First-principles data

MgSSe2Zn2 [#164] by r²SCAN => volume 18.4 Å^3/atom
Al2Mg3S6 [#146] by r²SCAN => volume 22.9 Å^3/atom